Calculated properties

According to r²SCAN, Zr$_{2}$WCrMo$_{2}$ (C2/m, no. 12) has a ΔH$_{f}$ of -0.04 eV/atom. According to BEEF-vdW, Pt incorporated on the Cd sublattice in CdIn$_{2}$O$_{4}$ (I4$_{1}$/amd, no. 141) (on 1 of 4 sublattice sites) has a calculated maximum bandgap in the neighbourhood of the Fermi energy of 0.293 eV and a calculated occupied-unoccupied gap of 0.000 eV. At the BEEF-vdW level, InHfZr$_{4}$N$_{4}$ (Cm, no. 8) shows a mean atomic volume of 14.8 Å3/atom. According to PBEsol, Ta incorporated on the Ti sublattice in CrTi$_{2}$Ge$_{2}$ (P4/mbm, no. 127) (on 1 of 12 sublattice sites) has a substitution energy of 0.74 eV.